Task: estimate the SevenNet-0 (machine-learned potential) result for Hf3CN2 in C2/m, no. 12 (C2/m order with 44% unlike pairs).
Answer: energy relative to the C2/m ordering with 50% unlike pairs -0.381 meV atom⁻¹

Q: What does HSE give for Sc2YN3 in C2/m, no. 12 (C2/m order with 44% unlike pairs) (remark: doubtful: it includes the strain energy of another functional's geometry)?
A: The energy relative to the C2/m ordering with 50% unlike pairs is -7.774 meV atom⁻¹.

Q: What does GGA-PBEsol give for ordered In0.625Al0.375N in C2/m, no. 12 (C2/m order with 58% unlike pairs)?
A: The energy relative to the C2/m ordering with 50% unlike pairs is 26.10 meV atom⁻¹.

Q: What does PET-MAD-S 1.6 (machine-learned potential) give for Ta2ZrC3 in C2/m, no. 12?
A: The energy relative to the C2/m ordering with 50% unlike pairs is -18.17 meV atom⁻¹.

Q: What does TPSS give for Sc2AlN3 in C2/m, no. 12 (C2/m order with 44% unlike pairs) (remark: doubtful: it includes the strain energy of another functional's geometry)?
A: The energy relative to the C2/m ordering with 50% unlike pairs is -28.52 meV atom⁻¹.

Task: estimate the GGA-PBE result for Sc2InN3 in P-3m1.
Answer: energy relative to the C2/m ordering with 50% unlike pairs -10.26 meV atom⁻¹